DFT results

* peroxide defect (q = +2) formed by hole self-trapping in amorphous Ga-Zn oxide with Ga:Zn = 1:5, on atoms within a few Å of an O site at the top of the valence band, originally bonded to Zn at 1.93 Å, Zn at 2.01 Å, Zn at 2.04 Å, Zn at 2.08 Å, Fermi level at the conduction band minimum, against the perfect film: HSE06 (relaxed in HSE06) (remark: a learned potential made the glass; not checked against measurements, and a related check on crystals missed; one site in one model) charged-state formation energy (q = +2) 3.96 eV
* BC adsorbed on Al/Rh-terminated RhAl(110): optB88-vdW//rev-vdW-DF2 (remark: the same calculation in rev-vdW-DF2 missed its lab check) ΔE_form with BH3, CH4 and H2 gases as the energy reference 1.64 eV
* Ru(dmbd)(CO)2 adsorbed on Ru/Si-terminated CsCl-type RuSi(110), dmbd: 2,3-dimethylbutadiene: rev-vdW-DF2 (remark: this method missed its lab check) ΔEf [Ru(s), CH4(g), H2O(g), H2(g) reference] 7.35 eV
* a-In-Ga-Zn-O (In:Ga:Zn = 2:1:2) containing an O_i defect, at a site where it rests at charge 0 as a peroxide ion, with O bonded to Zn at 1.99 Å, Zn at 1.99 Å, and O bonded to Zn at 1.96 Å, In at 2.24 Å, Fermi level at the conduction band minimum, against ½O2: r²SCAN (remark: a learned potential made the glass; not checked against measurements, and a related check on crystals missed; a single hole may be bound too weakly; one site in one model; a lower form of another sort isn't counted) charged-state formation energy (q = -1) 0.30 eV
* near-interface oxygen vacancy in a-Al2O3/a-In3GaZn2O8, 4.2 Å into the amorphous In3GaZn2O8 from interface 2, site bonded to 3 In, EF at the VBM of amorphous In3GaZn2O8, vs. O2 molecules: HSE06 (remark: one site in one model; not checked against measurements) ΔHf (q = +1) 1.45 eV, ΔHf (q = 0) 3.42 eV
* interstitial C near the interface of SiO2 on 4H-SiC(11-20), 0.8 Å into the amorphous SiO2 from interface 1, bonded to 1 C + 1 O at charge +2, bonded to 1 C + 1 O + 1 Si at charge 0, Fermi level at the VBM of 4H-SiC, against graphite: HISS (remark: one site in one model; not checked against measurements) ΔHf (q = +2) -1.84 eV, ΔHf (q = +1) 0.42 eV, ΔHf (q = 0) 1.30 eV
* RhCl on O-precovered Rh(111) (6.0 O/nm²), slab cell with a surface area of 1.01 nm²: r2SCAN+rVV10//rev-vdW-DF2 (remark: the same calculation in rev-vdW-DF2 missed its lab check on clean surfaces; the slab's lower magnetic state isn't used) formation energy with Rh(s), HCl(g) and H2(g) as reference states 0.25 eV, shift in adsorption energy vs. the clean surface (positive if weaker) 0.15 eV
* cyclo[C(CHC)CHCHCHCH]/RuAl(100) adsorption system (Al-terminated surface): optB88-vdW//rev-vdW-DF2 (remark: the same calculation in rev-vdW-DF2 missed its lab check) formation energy ΔEf with respect to gaseous CH4 and H2 8.10 eV
* Al [Fm-3m], Al vacancy, in a larger cell of 256 sites: r²SCAN (remark: this method missed its lab check on diffusion in compounds, but not in pure metals) formation energy 0.70 eV
* molecule of N2 occupying an interstice in an amorphous oxide of In and Zn in the atomic ratio 5:1, void-edge site that at charge 0 holds an end-on N2 molecule, distal N not bonded to a metal, proximal N 2.56 Å from In, Fermi energy at the conduction band bottom, N2 gas as reference: HSE06 (relaxed in HSE06) (remark: a learned potential made the glass; not checked against measurements; without dispersion; one site in one model) charged-state formation energy (q = 0) 1.31 eV
* Mo(110) with adsorbed CH3C(C)O: RPBE//rev-vdW-DF2 (remark: the same calculation in rev-vdW-DF2 missed its lab check) ΔE_form with CH4, H2O and H2 gases as the energy reference 2.96 eV
* Ni(CO) on the Si-terminated (111) surface of NiSi2: rev-vdW-DF2 (remark: this method missed its lab check) ΔEf [Ni(s), CH4(g), H2O(g), H2(g) reference] 0.94 eV
* Ru(10-15) with adsorbed CC(C)CHCHCC: rev-vdW-DF2 (remark: this method missed its lab check) formation energy ΔEf with respect to gaseous CH4 and H2 6.94 eV
* F-for-O substitution in amorphous In-Zn oxide with 1 In to every 5 Zn, EF = EC, relative to ½F2 and ½O2, O site with Zn neighbors at 1.94, 1.94, 1.96 and 1.96 Å in the pristine host: DD-PBE0 (remark: a learned potential made the glass; not checked against measurements; one site in one model; includes a lasting rearrangement of the glass) charged-state formation energy (q = +1) -0.49 eV, charged-state formation energy (q = -1) 0.29 eV
* SiHN(CH3)2 adsorbed on Si-terminated C49-TiSi2(021) (axes a < c < b): RPBE//rev-vdW-DF2 (remark: the same calculation in rev-vdW-DF2 missed its lab check) E_f (vs. CH4(g), NH3(g), SiH4(g), H2(g)) 1.82 eV
* Cl on O's site in amorphous Ga-Zn oxide (Ga:Zn = 1:2), at an O site originally bonded to Ga at 1.83 Å, Ga at 1.85 Å, Zn at 1.99 Å, Fermi level at the conduction band minimum, against ½Cl2 and ½O2: HISS (remark: a learned potential made the glass; not checked against measurements; one site in one model; includes a lasting rearrangement of the glass) charged-state formation energy (q = +1) 2.75 eV, charged-state formation energy (q = -1) 3.80 eV
* Mo((CH3)3CN)(N(CH3)2) adsorbed on Mo/N-terminated β-Mo2N(001): RPBE//rev-vdW-DF2 (remark: the same calculation in rev-vdW-DF2 missed its lab check; the program warned about an electronic state) ΔEf [Mo(s), CH4(g), NH3(g), H2(g) reference] 5.88 eV
* W(110) with adsorbed CF2: optB88-vdW//rev-vdW-DF2 (remark: the same calculation in rev-vdW-DF2 missed its lab check; some starts fell apart, so it may be short-lived) ΔE_form with HF, CH4 and H2 gases as the energy reference 2.08 eV
* an O vacancy near the interface of amorphous Al2O3 on amorphous InGaZnO4, 3.8 Å into the amorphous InGaZnO4 from interface 1, at a site bonded to 3 Ga, Fermi level at the VBM of amorphous InGaZnO4, against O2 molecules: HISS (remark: one site in one model; not checked against measurements) ΔHf (q = 0) 4.82 eV
* CH2N(CH)CHC adsorbed on Ni-terminated δ-Ni2Si(100) (axes b < a < c): optB88-vdW//rev-vdW-DF2 (remark: the same calculation in rev-vdW-DF2 missed its lab check) ΔE_form with CH4, NH3 and H2 gases as the energy reference 6.33 eV
* single N-for-O substitution in an amorphous oxide with cation composition In:Ga:Zn = 2:2:1, site bonds in the undoped host: Ga–O 1.83 Å, Zn–O 1.99 Å, In–O 2.18 Å, EF = E_VBM + Eg, atomic references ½N2 and ½O2: HISS (remark: a learned potential made the glass; not checked against measurements, and a related check on crystals missed; a single hole may be bound too weakly; one site in one model) charged-state formation energy (q = 0) 4.89 eV
* cyclo[C(CH3)CH2CH2CHCH] adsorbed on Si-terminated PtSi(011) (axes b < a < c): rev-vdW-DF2 (remark: this method missed its lab check) formation energy ΔEf with respect to gaseous CH4 and H2 4.00 eV
* SiH2F adsorbed on Si-terminated MnP-type RhSi(011) (axes b < a < c): r2SCAN+rVV10//rev-vdW-DF2 (remark: the same calculation in rev-vdW-DF2 missed its lab check; some starts fell apart, so it may be short-lived) ΔE_form with HF, SiH4 and H2 gases as the energy reference -2.52 eV
* F on O's site in amorphous InGaZnO4 of low density (4.75 g/cm³), at an O site originally bonded to Ga at 1.83 Å, In at 2.10 Å, In at 2.21 Å, Fermi level at the conduction band minimum, against ½F2 and ½O2: HISS (remark: a learned potential made the glass; not checked against measurements; one site in one model; includes a lasting rearrangement of the glass) charged-state formation energy (q = -1) -0.01 eV
* Hf(HN(CH3)2)(NH2)/HfN(100) (Hf/N-terminated): RPBE//rev-vdW-DF2 (remark: the same calculation in rev-vdW-DF2 missed its lab check; the program warned about an electronic state) ΔEf [Hf(s), CH4(g), NH3(g), H2(g) reference] 2.13 eV
* CCCCC on the Al-terminated (110) surface of Al3Ta: r2SCAN+rVV10//rev-vdW-DF2 (remark: the same calculation in rev-vdW-DF2 missed its lab check) formation energy ΔEf with respect to gaseous CH4 and H2 10.43 eV
* cyclo[CH(O)CHCHCHCH] surface species on iridium (211): RPBE//rev-vdW-DF2 (remark: the same calculation in rev-vdW-DF2 missed its lab check) ΔE_form with H2O, CH4 and H2 gases as the energy reference 5.90 eV
* near-interface V_Ga, fully strained (pseudomorphic) Al0.5Ga0.5N on GaN(0001), 6.0 Å into the Al0.5Ga0.5N from interface 2, the N face, (000-1), of GaN against Al0.5Ga0.5N, at a site bonded to 4 N, Fermi level at the VBM of GaN, against α-Ga: HSE06 (remark: one site in one model; a broken-symmetry spin state; a hybrid's energy for a metal is a doubtful reference; not checked against measurements) ΔHf (q = +1) 7.35 eV
* F-for-O substitution in amorphous Ga-Zn oxide with 5 Ga to every 1 Zn, O site originally coordinated by three Ga at 1.83, 1.86 and 1.93 Å, Fermi level at the CBM, relative to ½F2 and ½O2: HISS (remark: a learned potential made the glass; not checked against measurements; one site in one model; the ion has left its site, so it's more like an interstitial near a neutral vacancy) charged-state formation energy (q = -1) 0.68 eV
* CuO(acac) adsorbed on Cu(111), acac: acetylacetonate: RPBE//rev-vdW-DF2 (remark: the same calculation in rev-vdW-DF2 missed its lab check) ΔEf [Cu(s), CH4(g), H2O(g), H2(g) reference] 8.17 eV
* CH3CH2CH2C adsorbed on Si-terminated t-WSi2(112): r2SCAN+rVV10//rev-vdW-DF2 (remark: the same calculation in rev-vdW-DF2 missed its lab check) formation energy ΔEf with respect to gaseous CH4 and H2 2.76 eV
* oxygen adatom on the (110) face of CoAl with both aluminum and cobalt in the terminating layer: optB88-vdW//rev-vdW-DF2 (remark: the same calculation in rev-vdW-DF2 missed its lab check) formation energy ΔEf with respect to gaseous H2O and H2 -0.92 eV